Simulation summary

We ran ωB97X-D3(BJ) on gas-phase silyl group transfer between Co(CH2CHCH2)(CO)3 and SiH4 producing Co(SiH3)(CO)3 and CH3CHCH2 and found that its Co-Si distance (new bond, first product) is 2.32 Å, its Mayer bond index for the Co-Si bond formed in the first product is 0.73, its Co Hirshfeld charge (first product) is -0.08 e, its new H–C bond length in the second product is 1.10 Å and its Mayer bond order of the new H-C bond in the second product is 0.96.